First-principles data

We ran HSE06+D3 on monoclinic Al2SeSBrCl (Pm, monoclinic) (superlattice with a 2 + 2 repeat) and found that its calculated bandgap energy is 3.47 eV.